DFT results

compound, space group, system, method, remark, result
hexagonal AuInSn, "P63mc, hexagonal", -, hybrid DFT (HSE06), -, density of states within about 0.4 eV of the Fermi level 0.364 states/eV per atom
trigonal HgZn5S3Te3, "P3m1, trigonal", -, DFT (r2SCAN), -, lattice constant a 4.106 Å; lattice constant c 20.51 Å
PdNi3, R-3m, "(11-20) surface, 3.9 Å film", hybrid DFT (HSE06), -, density of states within about 0.2 eV of the Fermi level 0.255 states/eV per atom; spin polarisation near the Fermi level -1.81 %; largest spin moment on one atom 1.227 μB
tetragonal Ca2InBi5, "I4/mmm, tetragonal", "neutral Bi vacancy (next to 8 Bi and 4 Ca), 32 atoms per supercell, pure elements as reference", DFT (r2SCAN), -, formation energy 0.0 eV
perovskite BaSnO3, -, "Hf-for-Sn substitution, 1 out of 8", PET-OMat-S+D3(BJ) (machine-learned potential), -, substitution energy -6.1 eV
tetragonal Pb2FeTaO6, "I4/m, tetragonal", -, DFT (r2SCAN), not the ground state, volume 13 Å³/atom
hexagonal SrPtAs, "P-6m2, hexagonal", "(11-20) surface plane, 6.4 Å thin film", hybrid DFT (HSE06), -, density of states within about 0.2 eV of the Fermi level 0.681 states/eV per atom
tetragonal TlCuSe, "P4/nmm, tetragonal", "freestanding sheet, 2-layer stack", r²SCAN+rVV10, -, ionization potential 3.2 eV
niggliite (PtSn), -, "Ag-for-Sn substitution, 1 out of 16", WC, -, density of states within about 0.4 eV of the Fermi level 0.364 states/eV per atom
CsVCl6, F-43m, -, BEEF-vdW, doubtful, hole mass (harmonic mean over directions) 3.082 m_e
trigonal VMo2TaS8, "P3m1, trigonal", -, r²SCAN+D3(BJ), doubtful, density of states within about 0.4 eV of the Fermi level 0.234 states/eV per atom; spin polarisation near the Fermi level -14.15 %
cubic Co4CuSe8, "F-43m, cubic", "(001) surface plane, 14.6 Å thin film", hybrid DFT (HSE06), -, density of states within about 0.2 eV of the Fermi level 0.307 states/eV per atom
IrCu2Al3, P4/mmm, "neutral Al-on-Ir antisite, 24-atom cell", DFT-PBEsol, -, density of states within about 0.4 eV of the Fermi level 0.271 states/eV per atom
cubic Mn2FeGe, "F-43m, cubic", "(110) surface plane, 6.0 Å thin film", DFT-PBEsol, doubtful, mean distance to the nearest neighbour 2.376 Å; distance between the film's outermost nuclei 4.324 Å; shortest distance between two atoms 2.303 Å
tetragonal Nb4W5, "I4/mmm, tetragonal", "(100) surface plane, 4.8 Å thin film", r²SCAN+D3(BJ)-ATM, -, density of states within about 0.2 eV of the Fermi level 1.344 states/eV per atom
monoclinic HfSn3S8, "Pm, monoclinic", "Sb-for-Sn substitution (site 2 of 3), 1 out of 6", r²SCAN+D3(BJ), -, lattice constant a 6.384 Å; lattice constant b 3.649 Å; lattice constant c 11.89 Å; mean distance from the doped site to its 6 nearest neighbours 2.593 Å; change in volume per atom 0.278 %